DFT results

* BaPdAgBiSb (space group Pma2), at 6 GPa: PBEsol average volume per atom 23.9 A^3/atom
* AlTiO3 (space group Pnma), +1.5% uniaxial strain along [010]: SevenNet-0 (machine-learned potential) average volume per atom 9.3 A^3/atom